First-principles data

Task: estimate the r²SCAN on HSE06 geometries result for the F-vacancy pair (F<sub>N</sub>–Va<sub>Ga</sub>) in alpha-gallium(III) nitride (charge +1, spin 1, about Cs symmetry, nucleus: Ga with 4 N at 1.88 to 1.99 Å, 3.29 Å from the atom with the most spin, mean of 2 alike) (remark: the ground state is unsure).
Answer: quadrupole coupling eQVzz/h of ⁶⁹Ga -20.9 MHz and net spin on the atom (in its Voronoi cell) -0.002 electrons